Computed values

Q: What does SevenNet-0 (machine-learned potential) give for a (0 1 0)-oriented surface of Co3 Ga2 Mn1 in Cmmm, #65 (11.9 Å thick film)?
A: The surface energy is 1.27 J/m².